First-principles data

Task: estimate the r²SCAN result for Mg3CdSe4 (P-4m2).
Answer: lowest optical phonon frequency at Γ (imaginary shown as negative) 47.53 cm^-1